Calculated properties

Within r2SCAN shifted to the HSE06 gap, SmCrS3 (Pnma, No. 62) is found to have a refractive index along the a axis at 589 nm of 3.77, a refractive index along the b axis at 589 nm of 4.00 and a RI at 589 nm (along c) of 3.51.